Simulation summary

compound, symmetry, system, functional, result
Al2ZnW, "I-4m2, #119", at 10 GPa, DFT (r2SCAN), density of states within about 0.2 eV of the Fermi level 0.115 states/eV per atom
MoAs2, C2/m, -0.8% biaxial strain in the (001) plane, SCAN+rVV10, density of states within about 0.2 eV of the Fermi level 0.293 states/eV per atom
AlHf2Zr3C2, "P3m1, #156", -, HSE03+SOC, density of states within about 0.2 eV of the Fermi level 0.331 states/eV per atom
WTi, "Cmmm, #65", -, DFT-PBEsol, density of states within about 0.2 eV of the Fermi level 1.352 states/eV per atom; mean Fermi velocity 4.187 10⁵ m/s; shear modulus (Hill average) 60.30 GPa; Young's modulus (Hill average) 165.1 GPa; Poisson's ratio (Hill average) 0.369; longitudinal speed of sound in a polycrystal 4.860 km/s
GaTiSc2, "P4/mmm, #123", using the Sc2HfGa cell parameters, DFT-PBEsol, "density of states within about 0.2 eV of the Fermi level 1.030 states/eV per atom; mean Fermi velocity 2.662 10⁵ m/s; Drude plasma energy (mean over directions) 3.493 eV; Drude plasma energy (in the basal plane) 3.847 eV; Drude plasma energy (along c) 2.645 eV; resistivity times mean free path, ρλ (mean over directions) 12.54 10⁻¹⁶ Ω m²"
epsilon-FeSi-type nickel monosilicide, -, +2.4% axial strain along [111] at fixed cross-section, HSEsol, "density of states within about 0.2 eV of the Fermi level 0.244 states/eV per atom; energy relative to the unstrained cell 6.270 meV/atom; uniaxial stress, positive in tension 7.134 GPa"
GaSrCaSi, "Amm2, #38", -, DFT (r2SCAN), "density of states within about 0.2 eV of the Fermi level 0.325 states/eV per atom; Drude plasma energy (mean over directions) 2.376 eV; resistivity times mean free path, ρλ (mean over directions) 39.90 10⁻¹⁶ Ω m²"
Sr2CuO4, I4/mmm, -, TPSS, density of states within about 0.2 eV of the Fermi level 0.499 states/eV per atom